Computed values

transition-state theory on rev-vdW-DF2//r²SCAN+rVV10 predicts that the reaction C8H11O3Si* + H* → C8H12O3Si at a full inhibitor layer of trimethoxy(phenyl)silane (bound by SiPh(OMe)3 + H* → SiC8H11O2* + CH4O; 2.5 per nm²) on non-crystalline HfO2 with 6.7 surface OH groups per square nanometer (simulation cell cross-section 1.19 nm²) (remark: r2SCAN+rVV10 missed its lab check on layers' densities and losses; one patch of a glass that a learned potential made; with estimated vibrations) has an Arrhenius activation energy for desorption of the gaseous product at 250 °C of 1.06 eV and a base-10 logarithm of the product desorption rate constant in s⁻¹ at 250 °C of 10.1.
transition-state theory on HSE06-D3(BJ)//r²SCAN+rVV10 gives the reaction Co(CO)3(NO) → Co(CO)2(NO)* + CO on non-crystalline SiO2 with 4.1 surface OH groups per square nanometer (1.45 nm² surface unit cell, gas-phase pressure of 10 Pa) (remark: r2SCAN+rVV10 missed its lab check on sticking probabilities; its electronic state is in doubt; one patch of a glass that a learned potential made; the slab has a lower form) a log₁₀ of the net reaction rate per surface site (s⁻¹) at 150 °C, side reactions ignored of -7.2, a log₁₀ of the net reaction rate per surface site (s⁻¹) at 250 °C, side reactions ignored of -5.7, a log₁₀ of the net reaction rate per surface site (s⁻¹) at 350 °C, side reactions ignored of -4.7 and a log₁₀ of the net reaction rate per surface site (s⁻¹) at 450 °C, side reactions ignored of -3.9.
r²SCAN+rVV10 predicts that the reaction HfCl4 → HfCl3* + Cl* at a full inhibitor layer of acetone (bound by acetone → C3H5O* + ½ H2; 4.7 per nm²) on pristine W(110) (simulation cell cross-section 1.48 nm²) (remark: not checked against measurements) has a reaction energy to the adsorbed products, relative to the separated reactants of -0.50 eV.
transition-state theory on rev-vdW-DF2//r²SCAN+rVV10 gives the reaction [C2H3O2]* + HfCpCl3 → Cl* + [C2H3O2]Hf(C5H5)Cl2* (HfCpCl3 = trichloro(cyclopentadienyl)hafnium) at a full inhibitor layer of acetic acid (bound by AcOH → C2H3O2* + ½ H2; 6.7 per nm²) on bare Cu(111) (1.48 nm² cell, gas at 10 Pa) (remark: not checked against measurements; with estimated vibrations) an Arrhenius activation energy of the surface reaction starting from the adsorbed state at 250 °C of 1.09 eV, a base-10 logarithm of the unimolecular rate constant from the adsorbed state in s⁻¹ at 250 °C of 2.2, a log10 of the reverse rate constant in s⁻¹ at 250 °C of -0.8 and a log10 of the forward rate per site in s⁻¹ at 250 °C, ignoring the reverse reaction of -9.0.
r²SCAN+rVV10 gives the reaction [C11H19O2]* + Mo(CO)6 → [C11H19O2]Mo(CO)5* + CO at a full inhibitor layer of 2,2,6,6-tetramethyl-3,5-heptanedione (enol) (bound by Hthd → C11H19O2* + ½ H2; 1.7 per nm²) on TiN (100), bare (simulation cell cross-section 1.78 nm²) (remark: not checked against measurements) an energy of the separated products relative to the separated reactants of 1.16 eV.
transition-state theory on optB88-vdW//r²SCAN+rVV10 predicts that the reaction [C4H9S]* + Hf(NMe2)4 → NMe2* + [C4H9S]Hf(NMe2)3 (Hf(NMe2)4 = tetrakis(dimethylamido)hafnium) at a full inhibitor layer of butanethiol (bound by BuSH → C4H9S* + ½ H2; 6.5 per nm²) on NiAl (110), bare (0.92 nm² surface unit cell, gas-phase pressure of 10 Pa) (remark: not checked against measurements; a by-product's leaving isn't counted; a higher saddle may lie on the way; a surface atom is drawn up, over an unknown barrier; an inhibitor lifts off the surface, over an unknown barrier; crowded by its periodic images; from a constrained structure, not a true saddle; includes a rearrangement of the surface; the products lie above the transition state; the separated products may be too high; the top may be a constrained point on the way into the layer; with estimated vibrations) has a log₁₀ of the net reaction rate per surface site (s⁻¹) at 150 °C, side reactions ignored of -23.6, a log₁₀ of the net reaction rate per surface site (s⁻¹) at 250 °C, side reactions ignored of -18.5 and a log₁₀ of the net reaction rate per surface site (s⁻¹) at 350 °C, side reactions ignored of -15.1.
transition-state theory on r²SCAN+rVV10 gives the reaction N-H* + Ru(acac)2(CO)2 → N-Ru(acac)(CO)2* + Hacac (Ru(acac)2(CO)2 = bis(acetylacetonato)dicarbonylruthenium) on amorphous Si3N4 with 4.3 NH2 and 4.3 NH per nm² (2.33 nm² cell, gas at 10 Pa) (remark: this method missed its lab check on sticking probabilities; its edge-sharing tetrahedra may be unusually reactive; one patch of a glass that a learned potential made; the saddle may be that of another motion; the slab has a lower form) a log₁₀ of the net reaction rate per surface site (s⁻¹) at 150 °C, side reactions ignored of -10.6, a log₁₀ of the net reaction rate per surface site (s⁻¹) at 250 °C, side reactions ignored of -8.1, a log₁₀ of the net reaction rate per surface site (s⁻¹) at 350 °C, side reactions ignored of -6.9 and a log₁₀ of the net reaction rate per surface site (s⁻¹) at 450 °C, side reactions ignored of -6.3.
RPBE//r²SCAN+rVV10 gives the reaction C4H9S* → C4H8 + SH* at a full inhibitor layer of butanethiol (bound by BuSH → C4H9S* + H*; 3.6 per nm²) on clean CoSi2(111) terminated by a Si-Co-Si trilayer (simulation cell cross-section 1.10 nm²) (remark: r2SCAN+rVV10 missed its lab check on layers' densities and losses; a higher saddle may lie on the way; a structure isn't fully relaxed) an activation energy of 1.39 eV.
r²SCAN+rVV10 predicts that the reaction Ge-H* + MoOCl4 → Ge-Cl* + MoHOCl3 on Ge(100)-(2×1):H with one H per dimer atom (simulation cell cross-section 1.28 nm²) (remark: this method missed its lab check on barriers; an electron probably moves on adsorption) has an activation barrier relative to the adsorbed state of 0.89 eV.
r²SCAN+rVV10 predicts that the reaction O-[C6H11]* + MoO2Cl2 → O-MoOCl2(O[C6H11])* at a full inhibitor layer of 3-hexyne (bound by hexyne + H* → C6H11*; 2.8 per nm²) on wurtzite-structure (B4) CoO(0001) with 5.7 bridging OH per nm², standing in for the native oxide of cobalt (simulation cell cross-section 1.40 nm²) (remark: not checked against measurements; an unconfirmed saddle; its electronic state is in doubt) has a ΔE‡ relative to the separated reactants of 0.31 eV and an activation barrier relative to the adsorbed state of 0.80 eV.
transition-state theory on rev-vdW-DF2//r²SCAN+rVV10 gives the reaction MoCl5 → MoCl4* + Cl* on uncovered cubic TaN(100) in a distorted form (1.54 nm² surface unit cell, gas-phase pressure of 10 Pa) (remark: this method missed its lab check on sticking probabilities; from a constrained structure, not a true saddle; the ideal slab's distortion is peculiar to this cell; with estimated vibrations) a log10 of the reverse rate constant in s⁻¹ at 250 °C of 2.2.
r²SCAN+rVV10 gives the reaction Ru(EtCp)(dmpd) → Ru(EtCp)* + dmpd* (Ru(EtCp)(dmpd) = (2,4-dimethylpentadienyl)(ethylcyclopentadienyl)ruthenium) on pristine Pt(111) (simulation cell cross-section 1.07 nm²) (remark: this method missed its lab check on barriers; a higher saddle may lie on the way; crowded by its periodic images; its electronic state is in doubt; the saddle may be that of another motion) a ΔE‡ relative to the separated reactants of -1.71 eV.
transition-state theory on r²SCAN+rVV10 gives (cyclopentadienyl)tris(dimethylamido)hafnium adsorbed on amorphous InGaZnO4 with 6.9 OH per nm² (1.16 nm² cell) (remark: not checked against measurements; one patch of a glass that a learned potential made; the slab has a lower form) an Arrhenius parameter Ea of molecular desorption at 250 °C of 2.42 eV, a log10(A_des / s⁻¹) for molecular desorption at 250 °C of 22.8, a base-10 logarithm of the rate constant for desorption of the intact molecule in s⁻¹ at 150 °C of -6.0, a base-10 logarithm of the rate constant for desorption of the intact molecule in s⁻¹ at 250 °C of -0.5, a base-10 logarithm of the rate constant for desorption of the intact molecule in s⁻¹ at 350 °C of 3.3 and a base-10 logarithm of the rate constant for desorption of the intact molecule in s⁻¹ at 450 °C of 5.9.
transition-state theory on HSE06-D3(BJ)//r²SCAN+rVV10 predicts that HfCl4 adsorbed on a full inhibitor layer of butylphosphonic acid (bound by BuPO3H2 + OH* → PC4H10O3* + H2O; 1.4 per nm²), less one molecule per cell, on amorphous WO3 slab with a surface OH density of 4.1 per nm², modeling the native oxide on tungsten (1.46 nm² surface unit cell, gas-phase pressure of 10 Pa) (remark: not checked against measurements; one patch of a glass that a learned potential made; with estimated vibrations) has a log10(θ) at adsorption-desorption equilibrium for the intact molecule, 250 °C, reactions ignored of -1.1.
transition-state theory on r²SCAN+rVV10 predicts that tricarbonyl(trimethylenemethane)ruthenium adsorbed on a full inhibitor layer of butylphosphonic acid (bound by BuPO3H2 + OH* → PC4H10O3* + H2O; 3.8 per nm²) on Ru(0001) surface covered by disordered RuO2 with 3.8 OH/nm² (Ru native-oxide model) (simulation cell cross-section 1.57 nm²) (remark: not checked against measurements; one patch of a glass that a learned potential made; with estimated vibrations) has an Arrhenius parameter Ea of molecular desorption at 250 °C of 0.61 eV, a log10(A_des / s⁻¹) for molecular desorption at 250 °C of 17.6, a base-10 logarithm of the rate constant for desorption of the intact molecule in s⁻¹ at 150 °C of 10.2, a base-10 logarithm of the rate constant for desorption of the intact molecule in s⁻¹ at 250 °C of 11.7 and a base-10 logarithm of the rate constant for desorption of the intact molecule in s⁻¹ at 350 °C of 12.6.
transition-state theory on r²SCAN+rVV10 gives the reaction Ru(EtCp)2 → Ru(EtCp)* + EtCp* (Ru(EtCp)2 = bis(ethylcyclopentadienyl)ruthenium) on pristine Rh(111) (0.99 nm² surface unit cell, gas-phase pressure of 10 Pa) (remark: this method missed its lab check on sticking probabilities; a higher saddle may lie on the way; crowded by its periodic images; r2SCAN+rVV10's magnetism here may be an artefact; the adsorbed molecule has a nearly broken bond) an Arrhenius activation energy of the surface reaction starting from the adsorbed state at 250 °C of 0.16 eV, a log10 of the frequency factor for reaction of the adsorbed molecule in s⁻¹ at 250 °C of 13.2 and a base-10 logarithm of the unimolecular rate constant from the adsorbed state in s⁻¹ at 250 °C of 11.7.
transition-state theory on optB88-vdW//r²SCAN+rVV10 predicts that the reaction C8H17S* → C8H17* + S* at a full inhibitor layer of 1-octanethiol (bound by OctSH → C8H17S* + ½ H2; 5.9 per nm²) on pristine Mo(110) (simulation cell cross-section 1.54 nm²) (remark: r2SCAN+rVV10 missed its lab check on layers' densities and losses; the product can fall back, so it assumes a further step that takes 1 s; the products may lie far above their lowest places; with estimated vibrations) has a log₁₀ of the net reaction rate per surface site (s⁻¹) at 150 °C, side reactions ignored of -1.6, a log₁₀ of the net reaction rate per surface site (s⁻¹) at 250 °C, side reactions ignored of -1.3, a log₁₀ of the net reaction rate per surface site (s⁻¹) at 350 °C, side reactions ignored of -1.2 and a log₁₀ of the net reaction rate per surface site (s⁻¹) at 450 °C, side reactions ignored of -1.0.
r²SCAN+rVV10 gives the reaction MoOCl3* + H2 → MoHOCl2* + HCl on Cu2O(100) with a bridging-OH density of 5.6 nm⁻² (copper native-oxide model), holding the O-MoOCl3* left when MoOCl4 reacts with O-H* and releases HCl (simulation cell cross-section 1.43 nm²) (remark: the precursor's own reaction is doubtful) a Mo-H distance of the bond formed in the reaction, in the product geometry of 1.70 Å.
optB88-vdW//r²SCAN+rVV10 predicts that the reaction O-[C8H11O2Si]* + MoO2Cl2 → O-MoOCl2(O[C8H11O2Si])* at a full inhibitor layer of trimethoxy(phenyl)silane (bound by SiPh(OMe)3 + H* → SiC8H11O2* + CH4O; 1.8 per nm²) on amorphous Al2O3 with 7.2 OH per nm² (1.11 nm² cell) (remark: not checked against measurements; a higher saddle may lie on the way; an unconfirmed saddle; one patch of a glass that a learned potential made; the slab has a lower form) has a ΔE‡ relative to the separated reactants of -0.57 eV and an activation barrier relative to the adsorbed state of 0.25 eV.
optB88-vdW//r²SCAN+rVV10 predicts that the reaction HfCp2Cl2 → Hf(C5H5)2Cl* + Cl* (HfCp2Cl2 = dichlorobis(cyclopentadienyl)hafnium) on pristine Co(0001) (simulation cell cross-section 0.84 nm²) (remark: r2SCAN+rVV10 missed its lab check on barriers; a higher saddle may lie on the way; crowded by its periodic images; the adsorbed molecule has a nearly broken bond) has an activation barrier relative to the adsorbed state of 0.12 eV.
transition-state theory on rev-vdW-DF2//r²SCAN+rVV10 gives the reaction Si-H* + MoF6 → Si-MoF5* + HF on 4H-SiC(0001) with 1 ML of H (one atop each surface Si) (0.98 nm² surface unit cell, gas-phase pressure of 10 Pa) (remark: this method missed its lab check on sticking probabilities; an electron probably moves on adsorption; its electronic state is in doubt; on the hexagonally stacked one of this polytype's two terraces; with estimated vibrations) a base-10 logarithm of the unimolecular rate constant from the adsorbed state in s⁻¹ at 250 °C of -12.5.
transition-state theory on HSE06-D3(BJ)//r²SCAN+rVV10 (no better than guessing on published processes) predicts that the initial uptake of SiCl4 with no inhibitor on Si0.5Ge0.5(100)-(2×1) with one H on each dimer atom versus amorphous SiO2 with 4.1 OH per nm² (P_prec = 10 Pa) (remark: r2SCAN+rVV10 missed its lab check on sticking probabilities; first steps on ideal surfaces, not a film's selectivity; one patch of a glass that a learned potential made; the limits are for a further step that takes 1 s or no time; the reference surface relaxed to a lower form; the slab has a lower form; this approach missed its lab check on selectivity) has a lower-bound Δlog₁₀(uptake rate) at 400 °C (H-terminated SiGe minus SiO2) of -5.6, a lower-bound Δlog₁₀(uptake rate) at 500 °C (H-terminated SiGe minus SiO2) of -4.7, a lower-bound Δlog₁₀(uptake rate) at 600 °C (H-terminated SiGe minus SiO2) of -4.1, an upper bound on log₁₀[r_uptake(H-terminated SiGe)/r_uptake(SiO2)] at T = 400 °C of -3.0, an upper bound on log₁₀[r_uptake(H-terminated SiGe)/r_uptake(SiO2)] at T = 500 °C of -2.5 and an upper bound on log₁₀[r_uptake(H-terminated SiGe)/r_uptake(SiO2)] at T = 600 °C of -2.1.
optB88-vdW//r²SCAN+rVV10 gives the reaction Ru(dmbd)(CO)3 → Ru(dmbd)(CO)2* + CO (Ru(dmbd)(CO)3 = tricarbonyl(2,3-dimethylbutadiene)ruthenium) on hydrogen-terminated silicon (110) surface with one H atom on each topmost Si (simulation cell cross-section 1.25 nm²) (remark: not checked against measurements) a reaction energy to the adsorbed products, relative to the separated reactants of 0.55 eV, an energy of the separated products relative to the separated reactants of 0.75 eV and a desorption energy of the gaseous by-product of 0.20 eV.
transition-state theory on optB88-vdW//r²SCAN+rVV10 predicts that the reaction O-H* + MoCp2H2 → O-MoH(C5H5)2* + H2 (MoCp2H2 = bis(cyclopentadienyl)dihydridomolybdenum) on non-crystalline Ta2O5 with 4.7 surface OH groups per square nanometer (1.27 nm² surface unit cell, gas-phase pressure of 10 Pa) (remark: r2SCAN+rVV10 missed its lab check on sticking probabilities; a lower path may exist; a structure isn't fully relaxed; one patch of a glass that a learned potential made; the slab has a lower form) has an Arrhenius activation energy of the surface reaction starting from the adsorbed state at 250 °C of 1.30 eV, a base-10 logarithm of the unimolecular rate constant from the adsorbed state in s⁻¹ at 250 °C of 0.4, a log10 of the reverse rate constant in s⁻¹ at 250 °C of -1.0 and a log10 of the reaction probability per surface collision at 250 °C of -4.5.